Simulation summary

1. tetragonal IrO2 in P4_2/mnm, Co solute, rich limits set by the pure elements or spontaneous vacancies, ignoring other compounds: RPBE on r2SCAN geometries (remark: the same calculation in r2SCAN missed its lab check; this route is in doubt) Ir-rich equilibrium activation enthalpy of diffusion via V_Ir, with its most stable site as the zero of energy 5.89 eV, Q (V_Ir mechanism, equilibrium, O-rich, from the most stable site) 4.06 eV